Compound & Space group & Theory & Result & experimental value \\
\hline
Ca2Au4InAl3 & P-4m2 & DFT-r2SCAN & formation energy -0.65 eV per atom & - \\
Ba2MgPuO6 & Fm-3m & DFT-r2SCAN & formation energy -3.04 eV per atom & formation enthalpy -2995.8 kJ/mol (single crystal, 298.15 K) \\
Mn3GaC & Pm-3m & DFT-r2SCAN & nearest neighbours (Mn–C) 1.99 Å; nearest neighbours (Mn–Ga) 2.81 Å & - \\
BaSnF4 & R-3m & DFT-r2SCAN & electrons per atom (filled shells, F 2p) 5.7; band centre from the valence band top (filled shells, F 2p) -3.44 eV & - \\